At the PBE0@PBE level, CdAl2S2O2 (Imma) shows a calculated Eg of 2.81 eV.
At the PBEsol level, In2CTe (R3m) shows a DOS near EF (about ±0.4 eV) of 0.047 states/eV per atom.
According to PBEsol, the point defect V_P (q = 0) (site 4 of 4) in Hf3Si3P8 (C2) (vs. pure elements, 28 atoms/cell) has an E_f of 1.28 eV.
According to HSE06, the point defect N_O (site 2 of 8) in CdZnO2 (P3m1) (with 4.17% nitrogen) has a calculated largest gap near EF of 0.422 eV, a calculated highest occupied to lowest unoccupied eigenvalue gap of 0.422 eV, a net spin magnetization integrated over the cell of 1 μB and a maximum local spin moment of 0.492 μB.
At the PBE level, the (11-20) surface of Zr2RuFeSe2 (R3m) (8.4 Å film) (remark: doubtful) shows an electron work function of 3.53 eV.
According to PBE, the point defect Ga_Pb (7-fold site) in SrCa2MgPb2 (Pmn2_1) (with 25% gallium) has a unit-cell parameter a of 5.000 Å, a b of 8.018 Å, a lattice constant c of 10.02 Å, an average of the 7 shortest interatomic distances from the doping site of 3.120 Å and a relative change in volume per atom of -3.460 %.
At the r²SCAN level, the point defect Cl_S (site 2 of 2) in Cd5S2SeTe2 (Cm) (site fraction 1/6) shows a unit-cell parameter a of 7.670 Å, a b of 4.429 Å, a lattice constant c of 18.13 Å, an average of the 4 shortest interatomic distances from the doping site of 2.858 Å and a relative change in volume per atom of 2.196 %.
According to PBEsol, the (110) ScInN2 surface (P4/mmm) (d_slab = 4.5 Å) has a CBM depth below vacuum of 3.80 eV.
At the LDA level, the (001) CoNiSi4 surface (C2/m) (d_slab = 6.4 Å) (remark: doubtful: it includes the strain energy of another functional's geometry) shows a surface energy per unit area of 2.17 J m⁻².
At the PBE+D4 level, GaAl2In2Sb5 (Cm) shows a V/N of 31.4 Å³ per atom.
At the PBE level, the point defect V_S (q = 0) (site 4 of 8) in Al4GeSiS10 (Pmn2_1) (cell size N_atoms = 32) shows an average displacement of first-nearest-neighbor atoms away from the defect site of -0.103 Å and a maximum atomic displacement in the host lattice of 0.842 Å.
At the PBEsol level, the point defect Si_Al (4-fold site) in theta-aluminum(III) oxide (with 8.33% silicon) shows a unit-cell parameter a of 11.83 Å, a b of 2.915 Å, a lattice constant c of 5.708 Å, an average of the 4 shortest interatomic distances from the doping site of 1.713 Å and a relative change in volume per atom of 1.028 %.
According to PBE+D3(BJ), an ultrathin sheet of BiSbS3 (Cm) (2-layer-thick film) (remark: doubtful) has a CBM depth below vacuum of 5.30 eV.
According to PBEsol, awaruite (FeNi3) has a DOS near EF (about ±0.4 eV) of 0.868 states/eV per atom, a spin polarization near the Fermi level of -57.87 %, a maximum local spin moment of 2.828 μB, a direction-averaged Drude plasma frequency of 5.904 eV and a product of resistivity and electron mean free path, averaged over directions of 8.396 10⁻¹⁶ Ω m². In experiments on FeNi3 (Pm-3m), the ordered moment is 2.97 μB (Cu3Au type, for Fe, ordered, neutron diffraction).
At the PET-OMAD-S (machine-learned potential) level, the (010) Zr2GaSb surface (Amm2) (d_slab = 3.9 Å) shows a surface energy per unit area of 1.68 J m⁻².
According to SCAN, the point defect Pt_Ru in TaRu2Al (P4/mmm) (site fraction 1/16) (remark: doubtful: it includes the strain energy of another functional's geometry) has a substitution energy E_sub of 0.35 eV.
At the PBE level, the (010) BiSb3SeTe5 surface (Cm) (d_slab = 8.5 Å) shows a surface energy per unit area of 0.22 J m⁻².
According to PBEsol, PbTiO3 (I4/mcm) has a maximum phonon frequency at Γ (simulation cell) of 788.7 cm^-1.
At the PW91 level, the (001) C49 hafnium disilicide surface (d_slab = 5.5 Å) shows a calculated Eg of 0.00 eV. Experimentally, bulk HfSi2 (Cmcm) has a band gap of 0 eV (metallic, no gap).
According to LDA, a film, in (100) orientation, of NbV (thickness ~8 Å, Cr replacing the outermost V atoms) has a DOS near EF (about ±0.2 eV) of 1.204 states/eV per atom, a spin polarization near the Fermi level of 19.68 % and a maximum local spin moment of 1.683 μB.
According to HSE06, the point defect V_Al (q = 0) in InAlO3 (P6_3/mmc) (cell size N_atoms = 30) has a calculated largest gap near EF of 2.820 eV, a calculated highest occupied to lowest unoccupied eigenvalue gap of 0.830 eV, a net spin magnetization integrated over the cell of 3 μB and a maximum local spin moment of 0.633 μB.
At the PBE level, the point defect Ag_Ni (next to 4 Ni, 3 Pt and 3 Si) in IrPt2Ni5Si4 (P3m1) (with 6.67% silver) shows a unit-cell parameter a of 3.937 Å, a lattice constant c of 11.51 Å, an average of the 10 shortest interatomic distances from the doping site of 2.696 Å and a relative change in volume per atom of 1.268 %.
At the PBE level, Ta2Nb2MoWP6 (Amm2) shows a DOS near EF (about ±0.4 eV) of 0.348 states/eV per atom.
At the MACE-MPA-0+D3(BJ) (machine-learned potential) level, the (001) beta-platinous iodide surface (d_slab = 13.4 Å) shows a surface energy per unit area of 0.62 J m⁻².